DFT results

With HSE, we obtain for Ti3VS8 (space group Immm, orthorhombic) a calculated band gap of 0.00 eV. With HSE12, we obtain for a two-dimensional structure of WMo4S4Se6 (space group Cm, monoclinic) (1 layer) a calculated band gap of 2.19 eV. Calculations on the (001) surface of iron (space group Fm-3m, cubic) (3.4 Å film) with GGA-PBEsol yield a calculated band gap of 0.00 eV. In experiments on bulk Fe (Im-3m), the band gap is 0 eV (a metal, no gap). With HSE, we obtain for In3AlGa3P2As5 (space group Cm, monoclinic) a calculated band gap of 1.26 eV. Calculations on the (001) surface of PtNi2 (space group I41/amd, tetragonal) (11.0 Å film) with PBEsol+DMFT yield a calculated band gap of 0.00 eV. With HISS, we obtain for the (11-20) surface of Ba2SrZn2Ga2 (space group R-3m, rhombohedral) (6.7 Å film) a calculated band gap of 0.00 eV. Calculations on Sc6Zn5Sn (space group Cmmm, orthorhombic) with r2SCAN+rVV10 yield a calculated band gap of 0.00 eV. Calculations on the (100) surface of CuZn2Al (space group Pmmn) (4.3 Å film) with HISS yield a calculated band gap of 0.00 eV. With r²SCAN, we obtain for the (110) surface of YSc2In2N5 (space group I4/mmm, tetragonal) (9.3 Å film) a calculated band gap of 0.60 eV. With HSE06+D3, we obtain for a two-dimensional structure of SrTl2O2 (space group R-3m, rhombohedral) (3 layers) a calculated band gap of 2.61 eV. Calculations on KEuPdO3 (space group C2/m) with HISS yield a calculated band gap of 3.31 eV. With MS-PBEl, we obtain for In3NP2 (space group Imm2, orthorhombic) a calculated band gap of 0.00 eV. Calculations on the (100) surface of LaPtAuSi2 (space group P4/nmm, tetragonal) (6.5 Å film) with HSE yield a calculated band gap of 0.00 eV. With GGA-PBEsol, we obtain for the (010) surface of Pt6Ni5P (space group Immm) (10.4 Å film) a calculated band gap of 0.00 eV. With DFT-LDA, we obtain for the (101) surface of θ-Al2Cu (space group I4/mcm) (7.5 Å film) a calculated band gap of 0.00 eV. Experiment gives bulk Al2Cu (Al2Cu type, I4/mcm) a band gap of 0 eV (a metal, no gap). Calculations on the (110) surface of Ca3Pd2Ag (space group P4/mmm, tetragonal) (7.5 Å film) with r2SCAN+SOC yield a calculated band gap of 0.00 eV. With N12-SX, we obtain for the (100) surface of ThCuAsO (space group P4/nmm, tetragonal) (7.9 Å film) a calculated band gap of 0.38 eV. Calculations on the (110) surface of ZrNiB4 (space group Cmmm, orthorhombic) (11.2 Å film) with HSE yield a calculated band gap of 0.00 eV. With GGA-PBEsol, we obtain for Sc3Pd2Al3Si (space group P-62m, hexagonal) a calculated band gap of 0.00 eV. With DFT-LDA, we obtain for the (100) surface of Sc5Co2In4 (space group Pbam) (11.2 Å film) a calculated band gap of 0.00 eV. Calculations on a (001)-oriented film of Ca3InGa (about 8 Å thick ({110} on the underlying tetragonal axes), with Y for the outermost Ca) with HSE yield a calculated band gap of 0.00 eV. With HSE, we obtain for the (10-10) surface of ScZrIn (space group P63/mmc) (4.3 Å film) a calculated band gap of 0.00 eV. Calculations on the (110) surface of cobalt phosphosulfide (space group Pmn21, orthorhombic) (13.3 Å film) with GGA-PBEsol yield a calculated band gap of 0.00 eV. As measured, bulk CoPS (pyrite-type derivative, tetragonal) has a band gap of 0.4 eV (298 K). Calculations on the (11-20) surface of sodium diselenide (space group P63/mmc, hexagonal) (7.0 Å film) with GW (G0W0 from r2SCAN) yield a calculated band gap of 3.01 eV.